{"compound": "ScRh6C2S2", "space_group": "Pm", "system": "under biaxial strain of +3% in the (100) plane", "method": "DFT-PBEsol", "density of states N(E) averaged over approximately EF ± 0.4 eV [states/eV per atom]": 0.540, "strain energy Es [meV atom⁻¹]": 8.220, "average in-plane normal stress (+ tensile, − compressive) [GPa]": 2.324}
{"compound": "SnTaSe4", "space_group": "P-3m1", "method": "DFT-PBE", "remark": "doubtful", "density of states N(E) averaged over approximately EF ± 0.4 eV [states/eV per atom]": 0.553}
{"compound": "AuAlSb4O12", "space_group": "P2/m", "system": "under biaxial strain of +1.6% in the (010) plane", "method": "DFT-PBE", "remark": "doubtful", "density of states N(E) averaged over approximately EF ± 0.4 eV [states/eV per atom]": 0.104}
{"compound": "TaW3S7Se", "space_group": "P3m1", "method": "GFN1-xTB (tight binding)", "density of states N(E) averaged over approximately EF ± 0.4 eV [states/eV per atom]": 0.253, "G_Hill [GPa]": 29.37, "Young's modulus (Voigt–Reuss–Hill average) [GPa]": 76.04, "C11 [GPa]": 187.8, "C12 [GPa]": 39.88, "C13 [GPa]": 13.94}
{"compound": "Ta4Ru2C3N3", "space_group": "P-62m", "system": "cell parameters taken from Ta4Nb2C3N3", "method": "DFT-r2SCAN", "remark": "doubtful", "density of states N(E) averaged over approximately EF ± 0.4 eV [states/eV per atom]": 0.553}
{"compound": "Hf3Nb2Mo3N8", "space_group": "Pm", "system": "+3% uniaxial strain along [100], other dimensions held", "method": "DFT-PBEsol", "density of states N(E) averaged over approximately EF ± 0.4 eV [states/eV per atom]": 0.408, "strain energy Es [meV atom⁻¹]": 13.01, "stress along the uniaxial loading direction (positive for tension) [GPa]": 12.93}
{"compound": "ordered Sn0.75Si0.75Ge0.5C", "space_group": "P3m1", "system": "ε_[1-100] = -3%, uniaxial", "method": "DFT (LDA)", "density of states N(E) averaged over approximately EF ± 0.4 eV [states/eV per atom]": 0.141}
{"compound": "AgBiAsI", "space_group": "Pmc21", "method": "SCAN", "density of states N(E) averaged over approximately EF ± 0.4 eV [states/eV per atom]": 0.337}